DFT results

compound  system  functional  remark  (-3/-4) charge transition level above the VBM of Si$_{0.25}$Ge$_{0.75}$ [eV]
near-interface Si vacancy, SiO$_{2}$ on relaxed (001) Si$_{0.25}$Ge$_{0.75}$  2.4 Å from interface 1 on the Si$_{0.25}$Ge$_{0.75}$ side, at a site with 2 Ge and 2 Si nearest neighbours  TASK  one site in one model; one charge is only metastable; the defect moves or rebonds away from this site; its rebonding leaves an atom further out short of a bond; not converged with the cell's size; the same calculation in HSE06 missed its lab check  0.94